Calculated properties

At the r2SCAN+U level, Be<sub>3</sub>Mn<sub>4</sub>Ge<sub>3</sub>O<sub>12</sub>Se (space group P-43n, no. 218) shows a mean Bader basin volume (Be) of 1.4 Å³, a mean Bader basin volume (Mn) of 13.2 Å³, a mean Bader basin volume (Ge) of 7.9 Å³, a mean Bader basin volume (O) of 15.7 Å³ and a mean Bader basin volume (Se) of 39.9 Å³. According to DFT (r2SCAN), Y6PtS5 (space group C2/m) has a mean Bader basin volume (Y) of 15.1 Å³, a mean Bader basin volume (Pt) of 34.4 Å³ and a mean Bader basin volume (S) of 27.4 Å³. According to DFT (r2SCAN), Zr<sub>5</sub>Al<sub>3</sub>P (zirconium aluminum phosphide) (space group P6<sub>3</sub>/mcm, no. 193) has a mean Bader basin volume (Zr) of 17.1 Å³, a mean Bader basin volume (Al) of 24.5 Å³ and a mean Bader basin volume (P) of 20.2 Å³. At the DFT (r2SCAN) level, Cu2MoO4 (space group Fddd) shows a mean Bader basin volume (Cu) of 15.2 Å³, a mean Bader basin volume (Mo) of 11.3 Å³ and a mean Bader basin volume (O) of 15.3 Å³. At the DFT (r2SCAN) level, Y4RuPd3 (space group P4/mmm) shows a mean Bader basin volume (Y) of 15.2 Å³, a mean Bader basin volume (Ru) of 26.4 Å³ and a mean Bader basin volume (Pd) of 26.6 Å³. At the DFT (r2SCAN) level, intermetallic La<sub>2</sub>PdSn<sub>3</sub> (space group Cm, no. 8) shows a mean Bader basin volume (La) of 24.5 Å³, a mean Bader basin volume (Pd) of 24.5 Å³ and a mean Bader basin volume (Sn) of 29.0 Å³. At the DFT (r2SCAN) level, Ca3Hf2ZrAs6 (space group C2/m) shows a mean Bader basin volume (Ca) of 13.6 Å³, a mean Bader basin volume (Hf) of 14.3 Å³, a mean Bader basin volume (Zr) of 14.4 Å³ and a mean Bader basin volume (As) of 31.7 Å³. At the DFT (r2SCAN) level, La<sub>6</sub>Ni<sub>6</sub>P<sub>17</sub> (lanthanum nickel phosphide) (space group I-43m, no. 217) shows a mean Bader basin volume (La) of 21.2 Å³, a mean Bader basin volume (Ni) of 13.5 Å³ and a mean Bader basin volume (P) of 18.9 Å³. At the DFT (r2SCAN) level, monoclinic NbO(PO4) (space group P21/c) shows a mean Bader basin volume (Nb) of 8.9 Å³, a mean Bader basin volume (P) of 2.8 Å³ and a mean Bader basin volume (O) of 16.4 Å³. According to r2SCAN+rVV10, C5H8F4N2O (space group C2/c) has a mean Bader basin volume (C) of 7.3 Å³, a mean Bader basin volume (H) of 5.7 Å³, a mean Bader basin volume (O) of 13.7 Å³, a mean Bader basin volume (N) of 9.3 Å³ and a mean Bader basin volume (F) of 13.7 Å³. At the DFT (r2SCAN) level, ScZr2Au6 (space group C2/m) shows a mean Bader basin volume (Sc) of 10.3 Å³, a mean Bader basin volume (Zr) of 13.4 Å³ and a mean Bader basin volume (Au) of 22.0 Å³. According to DFT (r2SCAN), Y<sub>2</sub>Sc<sub>2</sub>CBi<sub>2</sub> (space group I4/mmm, no. 139) has a mean Bader basin volume (Y) of 17.8 Å³, a mean Bader basin volume (Sc) of 11.7 Å³, a mean Bader basin volume (C) of 18.0 Å³ and a mean Bader basin volume (Bi) of 44.0 Å³. At the DFT (r2SCAN) level, Y2GeO5 (space group C2/c) shows a mean Bader basin volume (Y) of 12.8 Å³, a mean Bader basin volume (Ge) of 7.9 Å³ and a mean Bader basin volume (O) of 15.9 Å³. According to DFT (r2SCAN), GeNb<sub>4</sub>Se<sub>8</sub> (space group P6<sub>3</sub>/mmc, no. 194) has a mean Bader basin volume (Ge) of 18.4 Å³, a mean Bader basin volume (Nb) of 14.3 Å³ and a mean Bader basin volume (Se) of 27.7 Å³. According to r2SCAN+U+rVV10, TiOI (space group Pmmn) has a mean Bader basin volume (Ti) of 9.6 Å³, a mean Bader basin volume (O) of 13.6 Å³ and a mean Bader basin volume (I) of 41.7 Å³. According to r2SCAN+rVV10, IrF<sub>5</sub> (iridium fluoride) (space group C2/c, no. 15) has a mean Bader basin volume (Ir) of 10.9 Å³ and a mean Bader basin volume (F) of 12.9 Å³. According to r2SCAN+U, MgPuF6 (space group C2/m) has a mean Bader basin volume (Mg) of 4.5 Å³, a mean Bader basin volume (Pu) of 16.6 Å³ and a mean Bader basin volume (F) of 17.0 Å³. At the DFT (r2SCAN) level, intermetallic LaAg<sub>4</sub>Au (space group F-43m, no. 216) shows a mean Bader basin volume (La) of 21.3 Å³, a mean Bader basin volume (Ag) of 18.6 Å³ and a mean Bader basin volume (Au) of 25.8 Å³. At the DFT (r2SCAN) level, Pt<sub>3</sub>Ge<sub>2</sub> (platinum germanide) (space group Cmcm, no. 63) shows a mean Bader basin volume (Pt) of 18.5 Å³ and a mean Bader basin volume (Ge) of 12.8 Å³. According to DFT (r2SCAN), SrMg<sub>3</sub>(P<sub>2</sub>O<sub>7</sub>)<sub>2</sub> (space group P2<sub>1</sub>/c, no. 14) has a mean Bader basin volume (Sr) of 17.2 Å³, a mean Bader basin volume (Mg) of 4.8 Å³, a mean Bader basin volume (P) of 2.8 Å³ and a mean Bader basin volume (O) of 15.0 Å³. At the DFT (r2SCAN) level, Nb2FeSi2 (space group Immm) shows a mean Bader basin volume (Nb) of 14.4 Å³, a mean Bader basin volume (Fe) of 13.0 Å³ and a mean Bader basin volume (Si) of 14.9 Å³. According to DFT (r2SCAN), Ba<sub>2</sub>HfO<sub>2</sub>S<sub>2</sub> (space group I4/mmm, no. 139) has a mean Bader basin volume (Ba) of 23.7 Å³, a mean Bader basin volume (Hf) of 11.1 Å³, a mean Bader basin volume (O) of 14.4 Å³ and a mean Bader basin volume (S) of 29.9 Å³. According to r2SCAN+rVV10, AgHfCl<sub>6</sub> (silver hafnium chloride) (space group C2/m, no. 12) has a mean Bader basin volume (Ag) of 18.8 Å³, a mean Bader basin volume (Hf) of 11.4 Å³ and a mean Bader basin volume (Cl) of 30.4 Å³. At the r2SCAN+rVV10 level, Pt<sub>3</sub>IrS<sub>8</sub> (platinum iridium sulfide) (space group R-3m, no. 166) shows a mean Bader basin volume (Pt) of 15.7 Å³, a mean Bader basin volume (Ir) of 15.3 Å³ and a mean Bader basin volume (S) of 21.0 Å³. At the DFT (r2SCAN) level, YZnAsS (space group R-3m, no. 166) shows a mean Bader basin volume (Y) of 15.1 Å³, a mean Bader basin volume (Zn) of 15.2 Å³, a mean Bader basin volume (As) of 29.7 Å³ and a mean Bader basin volume (S) of 28.0 Å³. According to r2SCAN+rVV10, Na<sub>2</sub>BaAs<sub>4</sub> (sodium barium arsenide) (space group C2/c, no. 15) has a mean Bader basin volume (Na) of 10.0 Å³, a mean Bader basin volume (Ba) of 29.7 Å³ and a mean Bader basin volume (As) of 33.6 Å³. According to r2SCAN+rVV10, AlAsS<sub>4</sub> (space group I222, no. 23) has a mean Bader basin volume (Al) of 5.3 Å³, a mean Bader basin volume (As) of 14.1 Å³ and a mean Bader basin volume (S) of 33.5 Å³. According to DFT (r2SCAN), Ag3Au12Zn (space group P4/mmm) has a mean Bader basin volume (Ag) of 15.2 Å³, a mean Bader basin volume (Au) of 18.2 Å³ and a mean Bader basin volume (Zn) of 11.5 Å³. At the DFT (r2SCAN) level, YHPo (space group P-6m2) shows a mean Bader basin volume (Y) of 15.6 Å³, a mean Bader basin volume (H) of 9.2 Å³ and a mean Bader basin volume (Po) of 37.8 Å³. According to DFT (r2SCAN), MgCuSi (magnesium copper silicide) (space group P4/nmm, no. 129) has a mean Bader basin volume (Mg) of 6.2 Å³, a mean Bader basin volume (Cu) of 14.6 Å³ and a mean Bader basin volume (Si) of 26.2 Å³. According to DFT (r2SCAN), PbB<sub>12</sub>H<sub>12</sub> (space group P31c, no. 159) has a mean Bader basin volume (Pb) of 22.7 Å³, a mean Bader basin volume (B) of 6.6 Å³ and a mean Bader basin volume (H) of 10.5 Å³. At the r2SCAN+rVV10 level, C<sub>2</sub>H<sub>24</sub>Co<sub>2</sub>N<sub>22</sub>O<sub>8</sub> (space group P-1, no. 2) shows a mean Bader basin volume (Co) of 7.6 Å³, a mean Bader basin volume (C) of 5.8 Å³, a mean Bader basin volume (O) of 15.0 Å³, a mean Bader basin volume (N) of 12.0 Å³ and a mean Bader basin volume (H) of 3.0 Å³.